RhPt8 in I4/mmm
functional: HSE
formation energy: 0.0 eV/atom

orthorhombic Ti2NbNi3Cu3Al3 in Imm2
functional: r²SCAN
longest distance from Ti to its first shell of neighbours: 2.570 Å

Cu2HgGeSeTe3 in Cm
functional: SCAN+rVV10
density of states within about 0.2 eV of the Fermi level: 0.069 states/eV per atom

rhombohedral Ti2SSeTe2 in R3m
functional: r2SCAN+D3(BJ)
formation energy: -1.0 eV/atom

cubic MnCo2In in Fm-3m
functional: optB88-vdW
magnetic moment: 1.1 μB/atom

cubic Rb2CoF6 in Fm-3m, -3.6% uniaxial strain along [001], other dimensions held
functional: MACE-MPA-0 (machine-learned potential)
energy relative to the unstrained cell: 2.576 meV/atom
uniaxial stress, positive in tension: -1.104 GPa

trigonal Li2Ta2SeTe3 in P3m1
functional: MACE-MPA-0 (machine-learned potential)
bulk modulus: 56 GPa

rhombohedral Mg2Zn5S4Se3 in R3m
functional: r²SCAN
volume: 22 Å³/atom